Simulation summary

vdW-DF-cx gives Ti_Mo (site 1 of 3) in ReMo3Se8 in No. 25 (1 out of 6) a density of states N(E) averaged over approximately EF ± 0.4 eV of 0.449 states/eV per atom. PET-OMat-S (machine-learned potential) predicts that the (100) surface of BaYAs in I4/mmm (4.5 Å film) has a surface formation energy of 0.09 J m-2.